1. CaNb₂O₆ (P-31m, no. 162): r²SCAN calculated hydrostatic deformation potential of the lowest direct gap (dE/d ln V) -0.63 eV, K 96.3 GPa
2. Ti₂CO (I4₁/amd, no. 141): r²SCAN imaginary dielectric function ε_2 (interband only) at 3 eV 4.0, imaginary dielectric function ε_2 (interband only) at 5 eV 9.7